Calculated properties

TASK on r2SCAN+rVV10 geometries predicts that a shorted capacitor of polar (Pca21) Hf0.5Zr0.5O2 (001) between W(110) electrodes (8 cation planes thick, ordered alloy, bcc W strained to fit the film, abrupt single-domain model, polarization counted from cubic fluorite, with Hf in place of all the outermost cations at its top interface, polarized away from the top interface) (remark: not checked against measurements) has a shift of the top interface's electron barrier from the stoichiometric interface's of -0.06 eV.